Calculated properties

| Formula | System | Method | Remark | Result |
|---|---|---|---|---|
| CH2NHC_ads on ruthenium (10-11) | - | RPBE//rev-vdW-DF2 | the same calculation in rev-vdW-DF2 missed its lab check | energy of formation from CH4(g), NH3(g) and H2(g) 2.87 eV |
| CH adsorbed on O-precovered Mo(110) with 10.7 O atoms per nm² | 1.12 nm² cell | rev-vdW-DF2 | this method missed its lab check on clean surfaces; the layer has a lower arrangement that the search missed | formation energy referenced to gas-phase CH4 and H2 0.60 eV; adsorption energy penalty vs. the clean surface (positive = weaker binding) 0.42 eV |
| SiCl3_ads on rhodium (211) | - | rev-vdW-DF2 | this method missed its lab check; some starts fell apart, so it may be short-lived | energy of formation from HCl(g), SiH4(g) and H2(g) -4.56 eV |